{"formula": "clean Ni(111) single-crystal surface", "case": "ordered monolayer of the thiol C10H5F17S (R-SH → RS* + ½ H2, R = 1H,1H,2H,2H-perfluorodecyl), molecules packed at 2.75 per nm², 1 to a cell", "xc": "rev-vdW-DF2", "remark": "not checked against measurements; uncertain by about 0.2 μB", "Δμ_spin of the ferromagnetic slab (coated − uncoated) [μB per molecule]": -0.5}
{"formula": "clean Co(0001) single-crystal surface", "case": "ordered monolayer of the phosphonic acid C10H6F17O3P (R-PO(OH)2 → RPO3* + H2, R = 1H,1H,2H,2H-perfluorodecyl), molecules packed at 3.81 per nm², 2 to a cell", "xc": "r2SCAN+rVV10 on rev-vdW-DF2 geometries", "remark": "not checked against measurements; uncertain by about 0.2 μB", "Δμ_spin of the ferromagnetic slab (coated − uncoated) [μB per molecule]": 0.8}